1. Ga–Sb bond cleavage in GaCl$_2$(H$_2$O)-SbH$_2$ (a cluster model of GaSb) by OH⁻ in aqueous solution, 3 additional explicit water molecules, 1 M etchant, hydrolysis: PBE0-D3(BJ)/SMD//B3LYP-D4 (remark: this method missed its lab check; includes the metal's uptake of water; the metal may hold too few waters) Gibbs free energy of the reactant complex relative to the separated reactants at 25 °C -61.9 kJ/mol, G$_{rel}$ of the first TS (Ga-O forming, Ga-Sb breaking) at 25 °C, referenced to the free reactants 36.9 kJ/mol, Gibbs energy of the intermediate with respect to the separated reactants at 25 °C, broken-bond species with no new non-water group on the metal 19.4 kJ/mol, Gibbs energy ΔG of transition state 2 (transfer of hydrogen) relative to the infinitely separated reactants at 25 °C 24.8 kJ/mol, Gibbs free energy of the product complex relative to the separated reactants at 25 °C -38.1 kJ/mol
2. transfer of the cyclic CCHCHCHCH ligand from adsorbed Mo(cyclo[CCHCHCHCH])(CO)₂(NO) to the Mo(321) surface, giving Mo(CO)₂(NO)* and cyclo[CCHCHCHCH]*: rev-vdW-DF2 d(Mo–C) at the transition state for the bond being cleaved 3.29 Å, ν‡ (magnitude of the imaginary frequency, fixed slab) 70 cm^-1, net Bader charge of the adsorbate at the transition state -3.56 e, ΔE$_{ZPE}$‡ for the forward reaction -0.01 eV
3. an O vacancy near the interface of HfO2 on Ge(001), 1.2 Å into the amorphous HfO2 from interface 1, the upper (001) face of Ge against HfO2, at a site bonded to 1 Ge + 1 Hf: DFT-HSE06 (remark: one site in one model; shallow levels aren't counted; includes a wider rearrangement of the stack; the defect moves or rebonds away from this site; a lower structure may be missing) defect charge stable across the Ge bandgap 2 e
4. c-BN, B-site Si next to a B vacancy, charge 0, spin 1, about Cs symmetry, nucleus: B with 4 N at 1.53 to 1.58 Å, 1.53 Å from the atom with the most spin, mean of 2 alike: r²SCAN on HSE06 geometries (remark: in a test radical the isotropic part was over 25% off the all-electron value) isotropic component of the boron-11 hyperfine interaction -11.4 MHz, b(¹¹B) (A∥ = a + 2b) 1.48 MHz
5. clean (0001) facet of hexagonal La$_2$O$_3$, band of the symmetric N-C stretch of CH3 bonded to N (one mode per cell) at the reacting site after the step SiMe3(NMe2) → SiMe3* + NMe2*, cell area 1.2 nm²: r²SCAN+rVV10 (remark: the product may have lower forms) average length of the stretching bonds 1.451 Å, axial component of the bond's Cartesian interatomic force constant 18.6 eV/Å², participation of the named motion in the band 74 %
6. amorphous gallium zinc oxide with an atomic Ga:Zn ratio of 2:1, Ga atom (bonded to 5 O; to 4 O without the defect; 2.55 Å from the defect) at interstitial H (charge +1; as a hydroxyl; nearest metals Zn at 2.4 Å, Zn at 2.5 Å, Ga at 2.6 Å, Zn at 2.7 Å and Ga at 3.0 Å): HSE06 on r²SCAN geometries (remark: such values missed their lab check; a learned potential made the glass; includes a lasting rearrangement of the glass) gallium-71 quadrupolar coupling C_Q -16.4 MHz
7. monoclinic HfO$_2$ [P2$_1$/c], Hf-site Nb next to Hf-site Si, charge -2, spin 1/2, about C1 symmetry, nucleus: Hf with 7 O at 2.04 to 2.23 Å, 5.21 Å from the atom with the most spin: DFT-HSE06 (remark: may be spin-contaminated) net spin within the atom's Voronoi cell -0.009 electrons, p-projected spin magnetization within the atom's PAW sphere -0.001 electrons, d-projected spin magnetization within the atom's PAW sphere -0.009 electrons
8. amorphous In-Ga-Zn oxide (In:Ga:Zn = 1:4:1), In atom (bonded to 5 O at 2.09 to 2.16 Å), defect-free, quenched sample 8: HSE06 on r²SCAN geometries (remark: such values missed their lab check, which had only other elements; a learned potential made the glass) C_Q (e²qQ/h) of ¹¹⁵In 128 MHz
9. Si-Ge oxidation in SiH(GeH$_3$)$_2$-GeH$_3$ (cluster model for SiGe) by peroxyethanoic acid with added HF, aqueous, microsolvated by 3 additional waters, 1 M etchant with its components preassociated, oxidation in a single step: r²SCAN-D4/SMD//B3LYP-D4 (remark: this method missed its lab check; ωB97M-V's barriers for Ge and SiGe are far above those from measured etch rates) largest free energy barrier at 25 °C measured from the reactants or any preceding minimum 78.7 kJ/mol, per-bond log10 TST rate (rate in s⁻¹) for 1 M preassociated etchant at T = 25 °C -1.0
10. Si$_{0.5}$Ge$_{0.5}$(100)-(2×1) slab whose dimer atoms each carry one H, reaction Si-H* + SiCl4 → Si-SiCl3* + HCl (ligand exchange on a hydrogen-ended surface), 1.22 nm² surface cell: transition-state theory on r²SCAN+rVV10 (remark: not checked against measurements; one random arrangement of the alloy) log10 of the gas-surface reaction rate in s⁻¹ per free site at a reactant gas pressure of 1 Torr and 100 °C -20.5, log10 of the gas-surface reaction rate in s⁻¹ per free site at a reactant gas pressure of 1 Torr and 200 °C -15.7, log10 of the gas-surface reaction rate in s⁻¹ per free site at a reactant gas pressure of 1 Torr and 300 °C -12.5, log10 of the gas-surface reaction rate in s⁻¹ per free site at a reactant gas pressure of 1 Torr and 400 °C -10.3, log10 of the surface reaction rate constant in s⁻¹, starting from the adsorbed state, at 100 °C -13.0, log10 of the surface reaction rate constant in s⁻¹, starting from the adsorbed state, at 200 °C -7.5
11. HfO$_2$ in the tetragonal P42/nmc structure with Ho replacing 12.5% of the cations, charge-balanced by vacancies on 3.12% of the O sites, zero external stress, random alloy modelled by one Hf$_{28}$Ho$_4$O$_{62}$ SQS: DFT (LDA) (remark: the same calculation in r2SCAN+rVV10 missed its lab check; the tetragonal cell is distorted, and is tetragonal only on average) ΔE relative to the polar Pca2_1 phase -20.1 meV per formula unit
12. 3C-SiC [F-43m], interstitial Zr, in the lowest form on its migration path: DFT-HSE06 (remark: a rival form or path lies close; not checked against measurements) lowest principal value of the defect elastic dipole, q = +2, Fermi energy at the valence-band maximum (expansion positive) 21.4 eV, middle principal elastic dipole moment at charge +2, Fermi level at VBM (sign convention: positive expands the crystal) 26.6 eV, largest elastic dipole eigenvalue at charge +2, Fermi energy at the valence-band maximum (positive if the lattice expands) 33.6 eV